Simulation summary

We ran AM05 on a phosphorus dopant on an arsenic site (P_As) in skutterudite As₃Ir (1 in every 24 substituted) and found that its calculated gap between filled and empty levels is 0.132 eV.
We ran WC on a lead dopant on an indium site (Pb_In) in monoclinic Ga₃InP₃Sb (Pm) (1 in every 4 substituted) and found that its calculated gap between filled and empty levels is 0.000 eV.
When a neutral interstitial hydrogen atom (Hᵢ) in monoclinic As₂GaIn₃N₂ (Cm) (48-atom simulation cell) is calculated with PBEsol, the calculated gap between filled and empty levels is 0.000 eV.
When a phosphorus dopant on a tin site (P_Sn) (site 2 of 4) in triclinic GeSi₂Sn₂ (P1) (1 in every 12 substituted) is calculated with PBEsol, the calculated gap between filled and empty levels is 0.000 eV.